Computed values

Calculations on RuSi deposition on (110)-oriented, Ru/Si-terminated CsCl-type RuSi by thermal ALD with RuH$_{2}$(PF$_{3}$)$_{4}$, SiCl$_{4}$ and H$_{2}$ dosed in that order (doses: 10 Pa for 2 s then 100 Pa for 10 s then 100 Pa for 10 s, with 5 s purges) with a mean-field microkinetic model on rev-vdW-DF2 (worse than guessing on published processes) (remark: this model missed its lab check; growth from the precursor alone may be false; self-limited growth, with solid RuP favoured; the precursor alone deposits more if its residues can form a compound; growth that counts as self-limited may still rise with the dose) yield a net Ru atom uptake per ALD cycle at 300 °C of 1.5 atoms/nm².
With HSE06 (relaxed in HSE06), we obtain for a water impurity in amorphous Ga$_{2}$O$_{3}$ (one extra H2O, in molecular form or as two OH groups) (at a site beside a void where it rests at charge 0 as two hydroxyls, with O bonded to Ga at 1.89 Å, Ga at 2.10 Å, and O bonded to Ga at 1.87 Å, Ga at 1.90 Å) (remark: a learned potential made the glass; not checked against measurements, and a related check on crystals missed; one site in one model; includes a lasting rearrangement of the glass) an energy difference ΔE (two hydroxyls minus intact molecule) of -0.65 eV.
Calculations on the reaction Rh(Cp)* + O* → Rh* + cyclo[CH(O)CHCHCHCH]* on Rh(100) with RPBE//rev-vdW-DF2 yield an activation energy relative to the separately adsorbed reactants of 2.50 eV.
With PBE0-D3(BJ)//ωB97X-D3(BJ), we obtain for the gas-phase abstraction Ta(CH3O)5 + F → Ta(CH3O)4(HCHO) + HF (remark: the same calculation in ωB97M-V missed its lab check on transition metals' reaction enthalpies) an enthalpy of reaction at 298 K of -173.5 kJ mol⁻¹.